GGA-PBEsol run on Al1 As2 Ga2 N1 (space group P3m1) finished: compression modulus = 83 GPa
GGA-PBEsol run on Ba2 Bi1 H2 Mg2 Sb1 (space group P21/m) finished: compression modulus = 34 GPa
PET-OMAD-S (machine-learned potential) run on Al1 Ga2 Ru3 (space group Cmmm) finished: compression modulus = 207 GPa
GGA-PBEsol run on Cl6 Cs1 Re1 (space group R-3) finished: compression modulus = 11 GPa